product complex for the gas-phase ligand-exchange reaction TaH3(CH3O)2 + SiH4 → TaH4(CH3O) + SiH3OCH3, singlet state by PW6B95-D3(BJ)//ωB97X-D3(BJ) (remark: not checked against measurements) => relative enthalpy ΔH at 298 K (isolated reactants taken as zero) 39.7 kJ mol⁻¹
MoSi2 (I4/mmm, No. 139), Sc substitutional on Si (Sc(Si)) by optB86b-vdW on r2SCAN geometries (remark: not checked against measurements; may not be converged with the cell's size) => solution energy of Sc relative to bulk Sc and bulk Si 0.94 eV
sapphire (Al2O3), H–C defect pair (H(i)–C(O)), spin magnetic moments of 0 and 1 μB in charge states +3 and +2, respectively, metastable in charge state +2 by HSE06 (remark: it has rearranged away from the named sites; one charge is never the lowest (negative U); the carrier changes its orbital on the way; one vibration describes it poorly; from an extrapolated curve; such barriers missed their lab check, and real ones can be far lower) => ΔE_b for electron capture, q = +3 (classical, from potential energy curves along the configuration coordinate) 0.10 eV
HfZrO4 (Pc), Ga on Hf's site next to a vacancy of O, on the O site with 2 Hf + 1 Zr neighbours at a mean 2.11 Å, net spin 0 μB at charge +1 and 1 μB at charge 0, in a metastable form at charge +1 by r2SCAN (remark: one charge is never the lowest (negative U)) => mass-weighted atomic displacement between the relaxed +1 and 0 charge states 3.62 amu^½ Å, max. atomic displacement, +1/0 0.29 angstrom